First-principles data

With HSE06, we obtain for RbTa(AsO₄)₂ [P3̄m1, #164] a calculated minimum direct band gap of 5.25 eV, a volumetric mass density of 4.08 g cm⁻³ and a formation energy with respect to competing phases of 14 meV atom⁻¹.
With r2SCAN+rVV10, we obtain for rhombohedral GeSe [R3m] a CBM effective mass of 0.24 m₀.
With Boltzmann equation in r2SCAN+rVV10, we obtain for PdHfS4 [P-3m1] (temperature: 300) a direction-averaged lattice contribution to the thermal conductivity at 300 K from Boltzmann transport theory at the r2SCAN level of 34.56 W m⁻¹ K⁻¹, a lattice thermal conductivity along the least conductive direction at 300 K (BTE, r2SCAN) of 1.36 W m⁻¹ K⁻¹, a ratio of the largest to the smallest principal lattice thermal conductivity at 300 K in r2SCAN with van der Waals interactions of 37.5, a r2SCAN+vdW average phonon linewidth-to-frequency ratio at 300 K of 1.4 % and a ratio of coherence conductivity κc to total lattice thermal conductivity κL at 300 K (BTE with the r2SCAN functional) of 0.0 %.
Calculations on YHSe [P6̄m2, #187] with r2SCAN+D4 yield an enthalpy of formation of -1.70 eV/atom.
With r2SCAN+rVV10, we obtain for CsTeSe₃ [P2₁/c, #14] a volumetric mass density of 4.92 g cm⁻³, a formation energy with respect to competing phases of 81 meV atom⁻¹ and an energy of cohesion of 2.77 eV/atom.
Calculations on LiLaF₄ [I4̄, #82] with r²SCAN yield a net magnetic moment μ of 0.00 Bohr magnetons per atom.
With r2SCAN, with a core hole, we obtain for TaSbO₄ [Pna2₁, #33] (element: O) a site-averaged oxygen 1s XPS binding energy calculated with a core hole of 528.51 eV and a site-to-site spread in O 1s binding energy (max − min) of 0.99 eV.
Calculations on InSb₂Te [R3̄m, #166] with r2SCAN+rVV10 yield a volumetric mass density of 6.96 g cm⁻³, a formation energy with respect to competing phases of 243 meV atom⁻¹, an energy of cohesion of 2.66 eV/atom and a density of states at the Fermi level of 0.55 per eV per atom.
With r2SCAN+rVV10, we obtain for TlFeS₂ [C2/m, #12] a volumetric mass density of 5.75 g cm⁻³, a formation energy with respect to competing phases of -31 meV atom⁻¹ and an energy of cohesion of 3.92 eV/atom. In the lab, TlFeS2 (raguinite) shows a density of 6.4 g/cm³ (measured specific gravity).
Calculations on SrPbF₆ [R3̄, #148] with HSE06 yield a calculated minimum direct band gap of 5.20 eV.
With r2SCAN+rVV10 with independent particles and HSE06's gap, at long wavelengths, we obtain for Rb₂ZrAs₂ [Ibam, #72] (gap: HSE06, wavelength: 589, thickness: 500) a n(0) (IPA) of 2.56 and a static birefringence Δn (IPA) of 0.761.
Calculations on Li₂Rh₃PdBi₃ [P6₃/mcm, #193] with r2SCAN+rVV10 yield a net magnetic moment μ of 0.00 Bohr magnetons per atom.